Computed values

Ti2Ni3Ir3 intermetallic [Pmmm] / r2SCAN / surface energy of the lowest termination of the easiest face: 2.53 J/m² / work function of the lowest termination of the easiest face: 4.91 eV
L12 ScAl3 / r2SCAN / surface energy of the lowest termination of the easiest face: 1.35 J/m² / work function of the lowest termination of the easiest face: 4.39 eV